Cs₄Se₂Te₃S in P1 | DFT-PBEsol | electron effective mass m* 0.44 m_e
Ti2Ta5Nb in I4/mmm | DFT (LDA) | mean density of states in a window of roughly ±0.4 eV centred on EF 1.527 states/eV per atom